Computed values

At the HSE06 level, C on O's site next to W on Hf's site in monoclinic HfO2 (P21/c) (charge +1, spin 1/2, on the O site with 4 Hf at a mean 2.20 Å, about C1 symmetry, nucleus: O with 3 Hf at 2.15 to 2.29 Å and 1 W at 2.25 Å, 2.56 Å from the atom with the most spin) (remark: this charge is never the stable one) shows a ¹⁷O A_iso of -17.7 MHz, a ¹⁷O dipolar hyperfine coupling T (A∥ = a_iso + 2T) of -5.40 MHz, a ¹⁷O quadrupolar coupling constant C_Q of -2.57 MHz, a quadrupolar asymmetry parameter η_Q of 0.35, a N↑ − N↓ in the atom's Voronoi cell of 0.033 electrons and a N_s↑ − N_s↓ in the atom's PAW sphere of 0.002 electrons.